DFT results

DFT (r2SCAN) gives a (11-20)-oriented surface of In2N5Y3 [No. 166] (3.4 Å film) a surface energy of 1.65 J/m^2.

PW91 predicts that a (111)-oriented surface of fcc Cu (10.3 Å film) has a surface energy of 1.67 J/m^2. In experiments on Cu (Fm-3m), the mean surface energy is 1.725 J/m².

DFT-PBE gives a (11-20)-oriented surface of AsIn4NP2 [No. 160] (10.2 Å film) a surface energy of 0.36 J/m^2.

PBE+D3 gives the (100) surface of InGaAlN3 [P21] (14.7 Å film) (remark: doubtful: it includes the strain energy of another functional's geometry) a surface energy of 1.82 J/m^2.

DFT-PBEsol predicts that a (11-20)-oriented surface of Sb2SiZn [No. 160] (4.3 Å film) (remark: doubtful: it includes the strain energy of another functional's geometry) has a surface energy of 0.45 J/m^2.

SevenNet-0 (machine-learned potential) predicts that the (100) surface of KMnP [P4/nmm] (7.6 Å film) (remark: not the ground state) has a surface energy of 0.58 J/m^2.

DFT-PBE predicts that a (100)-oriented surface of Al2AsGaN2 [No. 4] (15.5 Å film) has a surface energy of 0.77 J/m^2.

DFT-PBEsol predicts that a (0001)-oriented surface of SiTa [No. 194] (9.8 Å film) (remark: doubtful: it includes the strain energy of another functional's geometry) has a surface energy of 1.40 J/m^2.

r²SCAN+SOC predicts that a (10-10)-oriented surface of alpha-NaFeO2-type BiKS2 (10.8 Å film) (remark: doubtful: it includes the strain energy of another functional's geometry) has a surface energy of 0.55 J/m^2.

MACE-MPA-0 (machine-learned potential) predicts that a (110)-oriented surface of AsGa3Sb2 [No. 36] (4.1 Å film) has a surface energy of 0.38 J/m^2.

DFT-PBEsol gives a (100)-oriented surface of Al2AsBP2 [No. 44] (7.3 Å film) a surface energy of 0.95 J/m^2.

PW91 gives a (10-10)-oriented surface of w-BN [No. 186] (8.8 Å film) (remark: doubtful: it includes the strain energy of another functional's geometry) a surface energy of 2.28 J/m^2.

DFT-PBEsol predicts that a (100)-oriented surface of GeSi5W3 [No. 42] (4.6 Å film) has a surface energy of 2.37 J/m^2.

DFT (LDA) predicts that a (11-20)-oriented surface of ordered Mg0.5Zn0.5Se [No. 160] (6.1 Å film) has a surface energy of 0.56 J/m^2.

PET-OMat-S (machine-learned potential) gives a (100)-oriented surface of Fe6Mn [No. 12] (4.4 Å film) a surface energy of 2.78 J/m^2.

r²SCAN+rVV10 gives the (10-10) surface of wurtzite InAs [P63mc] (7.4 Å film) (remark: doubtful: it includes the strain energy of another functional's geometry) a surface energy of 0.59 J/m^2. Experimentally, InAs (F-43m) has a surface energy of 0.43 J/m² (single crystal, (110) face, indentation).

DFT-PBE gives a (110)-oriented surface of B1 AgCl (15.4 Å film) (remark: doubtful: it includes the strain energy of another functional's geometry) a surface energy of 0.23 J/m^2.

DFT-PBE gives a (11-20)-oriented surface of CdMgS4Zn2 [No. 156] (9.9 Å film) a surface energy of 0.37 J/m^2.

DFT-PBE gives the (101) surface of CaCo2As2 [I4/mmm] (7.5 Å film) a surface energy of 0.96 J/m^2.

DFT-PBE predicts that a (100)-oriented surface of ordered NbAs1.5P0.5 [No. 12] (13.8 Å film) has a surface energy of 0.96 J/m^2.

DFT-PBEsol gives the (010) surface of NbVO5 [Cm] (3.7 Å film) a surface energy of 0.53 J/m^2.

DFT (LDA) predicts that a (100)-oriented surface of Ni2Si2Y [No. 139] (6.0 Å film) has a surface energy of 2.19 J/m^2.

DFT (r2SCAN) predicts that the (100) surface of Si2CGe [P-4m2] (8.7 Å film) (remark: doubtful: it includes the strain energy of another functional's geometry) has a surface energy of 1.02 J/m^2.

DFT (LDA) gives a (010)-oriented surface of AlGa2Li3S3Se3 [No. 8] (11.0 Å film) (remark: doubtful: it includes the strain energy of another functional's geometry) a surface energy of 0.43 J/m^2.